Calculated properties

antifluorite lithium telluride (space group Fm-3m); PBE; calculated band gap 2.51 eV